With HSEsol+SOC, we obtain for the BiPtS(001) surface (P2₁3) (6.3-Å-thick slab) a theoretical E_gap of 0.50 eV.